Computed values

Formula & Symmetry & System & Theory & Remark & Result \\
\hline
In$_2$Ga$_2$PAs$_3$ & Pm & $\mathrm{Sn_{As}}$ (site 6 of 6), site fraction 1/12 & PET-OMAD-S+D3(BJ) (machine-learned potential) & - & substitution energy 1.20 eV \\
ScCu$_4$P$_2$(11$\bar{2}$0) surface & R$\bar{3}$m & slab thickness = 3.9 Å & r²SCAN & - & surface energy 1.12 J m⁻² \\
La3Ni2Ge2 & Immm & (100) surface, 10.6 Å film & GGA-PBEsol & - & surface energy 1.18 J m⁻² \\
Fe$_2$Zr$_3$Si$_4$(010) surface & C2/m & slab thickness = 3.9 Å & HSE & doubtful: it includes the strain energy of another functional's geometry & surface energy 2.21 J m⁻² \\
Ti$_{10}$Al$_3$Sb$_3$ & P$\bar{6}$2m & $\mathrm{Cd_{Sb}}$, site fraction 1/6 & r²SCAN & - & density of states N(E) averaged over approximately E$_F$ ± 0.4 eV 0.804 states/eV per atom \\
CaNi$_3$Si$_2$ & P6/mmm & $\mathrm{Sr_{Ca}}$, site fraction 1/6 & r²SCAN & - & density of states N(E) averaged over approximately E$_F$ ± 0.4 eV 0.527 states/eV per atom \\
WMoGe$_4$(010) surface & Cmmm & slab thickness = 16.4 Å & HSE & - & density of states N(E) averaged over approximately E$_F$ ± 0.2 eV 0.256 states/eV per atom \\
Ge$_7$Si$_3$C$_6$ & Cm & - & MACE-MPA-0 (machine-learned potential) & - & formation energy from the elements 0.48 eV/atom \\
InAlSb$_2$(11$\bar{2}$0) surface & R3m & slab thickness = 11.2 Å & r²SCAN+rVV10 & - & EA 4.12 eV \\
Ca$_9$Te$_2$SeC$_9$ & P$\bar{6}$2m & - & DD-RSH-CAM & - & median of the energy distribution of optical transitions 6.398 eV \\
MgAg$_2$GeS$_4$(100) surface & I$\bar{4}$ & slab thickness = 14.1 Å & HSE & - & surface energy 0.55 J m⁻² \\
RuO2 & Pa-3 & Bi substituting for Ru, 12.5% Bi & r²SCAN & - & density of states N(E) averaged over approximately E$_F$ ± 0.4 eV 0.561 states/eV per atom \\
Pb$_4$SnZnTe$_6$ & P1 & $\mathrm{V_{Pb}}$ (q = 0) (site 2 of 4), 36-site supercell, all Δμ = 0 relative to the elemental phases & GGA-PBEsol & - & energy of formation 1.54 eV \\
Ca$_2$AuGa & Fm$\bar{3}$m & $\mathrm{Ga_{i}}$ (q = 0), 32-site supercell, all Δμ = 0 relative to the elemental phases & r²SCAN & - & energy of formation 0.73 eV \\
AlPS$_2$Se$_2$ & P222 & $\mathrm{Ge_{P}}$ (next to 4 Se), site fraction 1/4 & r²SCAN+D3(BJ) & - & lattice parameter a 5.633 angstrom; b-axis length 6.007 angstrom; c 9.646 angstrom; doped-site bond distance d$_{avg}$, averaged over the 4 nearest neighbours 2.357 angstrom; change in average atomic volume 0.424 % \\
Ba$_3$NiO$_4$ & R$\bar{3}$c & $\mathrm{Ir_{Ni}}$, site fraction 1/4 & GGA-PBEsol & - & highest spin moment of any atom 1.189 μ_B \\
K$_2$ThAu$_2$Te$_4$ & C2/m & - & GGA-PBEsol & - & lowest ω$_{opt}$(Γ) (< 0 if imaginary) 23.19 cm⁻¹ \\
perovskite YGaO$_3$(001) surface & Pnma & slab thickness = 10.5 Å & HSE & - & theoretical E$_{gap}$ 4.37 eV \\
In$_3$Ga$_3$S$_2$Te$_4$ & Cm & $\mathrm{Pb_{Ga}}$ (site 2 of 3), site fraction 1/9 & SevenNet-l3i5+D3(BJ) (machine-learned potential) & - & substitution energy 0.37 eV \\
MnRhCoZn & F$\bar{4}$3m & - & r²SCAN+rVV10 & - & density of states N(E) averaged over approximately E$_F$ ± 0.4 eV 0.929 states/eV per atom; near-E$_F$ spin polarization -27.35 %; highest spin moment of any atom 3.571 μ_B \\
CrRh$_2$(10$\bar{1}$0) surface & P$\bar{6}$2m & slab thickness = 12.2 Å & GGA-PBEsol & - & surface energy 2.70 J m⁻² \\
MnCo2Sn & Fm-3m & Na substituting for Sn, 1 in 8 & GGA-PBEsol & - & substitution energy 3.64 eV \\
Mn$_2$ZnGa & Fm$\bar{3}$m & $\mathrm{Fe_{Mn}}$, site fraction 1/16 & GGA-PBEsol & - & lattice parameter a 5.833 angstrom; doped-site bond distance d$_{avg}$, averaged over the 8 nearest neighbours 2.501 angstrom; change in average atomic volume -0.330 % \\
Y$_2$Rh$_3$Ge & R$\bar{3}$m & $\mathrm{Ca_{Y}}$, site fraction 1/8 & r²SCAN & - & density of states N(E) averaged over approximately E$_F$ ± 0.4 eV 0.515 states/eV per atom \\
SnGe15 & R3m & - & GGA-PBEsol & - & theoretical energy separation between the highest filled and lowest empty states 0.000 eV \\
Zr2Pt2GaBi & I-42d & (110) surface, 8.9 Å film & HSEsol+SOC & - & EA 3.91 eV \\
SnPtS$_2$Te$_2$(010) surface & Imm2 & slab thickness = 7.8 Å & WC & - & valence band maximum below the vacuum level 5.10 eV \\
AuIn3SnSb & Pmm2 & - & r²SCAN & doubtful: the k-mesh, or the interpolation on it, may be too coarse & lattice parameter a 4.685 angstrom; b-axis length 4.769 angstrom; c 7.437 angstrom \\
Ta$_2$IrAl$_3$ & P6$_3$/mmc & - & HSEsol+SOC & - & density of states N(E) averaged over approximately E$_F$ ± 0.4 eV 0.394 states/eV per atom \\
ScAuIn & P-62m & (10-10) surface, 11.0 Å film & r²SCAN & - & surface energy 1.41 J m⁻² \\
AuCuSn$_2$(11$\bar{2}$0) surface & R$\bar{3}$ & slab thickness = 11.0 Å & r²SCAN & - & surface energy 0.74 J m⁻² \\
NaGaO$_2$(110) surface & I$\bar{4}$2d & slab thickness = 5.5 Å & GGA-PBEsol & - & valence band maximum below the vacuum level 5.55 eV \\